DFT results

We ran rev-vdW-DF2//r2SCAN+rVV10 on the reaction N-H* + InMe3 → N-InMe2* + CH4 (first ligand exchange) on α-cristobalite SiO$_2$(101) slab with 4.9 surface NH$_2$ sites per nm² (cell area 1.63 nm²) (remark: r2SCAN+rVV10 missed its lab check on barriers; the surface is metastable, as it has a lower form) and found that its E$_a$ (from the adsorbed state) is 1.26 eV, its saddle-point energy relative to the reactant asymptote is 0.26 eV and its E(TS) − E(adsorbed products) is 1.55 eV.